{"compound": "a-SiO2 (4.1 OH/nm²)", "system": "surface O atom (bonded to Si, and to B of the adsorbate; 2.3 Å below the adsorbate-free surface's top heavy atom) beside reacted BF3 (split into BF2 (on O) and F (on Si)), coverage 0.69 per nm²", "method": "PBEsol ΔSCF on r2SCAN+rVV10 geometries", "remark": "its lab check passed, but had no case like this; one small patch, and a learned potential made the glass; the surface is metastable, as it has a lower form; other products may be lower", "core-level O 1s binding energy (from the vacuum level of the adsorbate-free surface, calibrated to one measured line) [eV]": 538.67, "core-level O 1s binding-energy shift (relative to the substrate's own line) [eV]": 0.51}